Calculated properties

Crystal, Case, Theory, Remark, Harmonic freq. (intensity-weighted avg.) [1/cm], Anharmonic frequency (Morse estimate) [1/cm], "Harmonic freq. (deuterated, H → D) [1/cm]"
amorphous SiO2 with 4.1 OH per nm², "band of the C-H stretch of CH2 bonded to C and N (mixed with the antisymmetric C-H stretch of CH2 bonded to two C; the highest in wavenumber of 3 such; 2 modes per cell) at the reacting site after the step O-H* + SiMe3(NC4H8) → O-SiMe2(NC4H8)* + CH4, 1.5 nm² cell", r²SCAN+rVV10, "such values missed their lab check in r2SCAN+rVV10; one small patch, and a learned potential made the glass; the product may have lower forms", 3076, 2944, 2278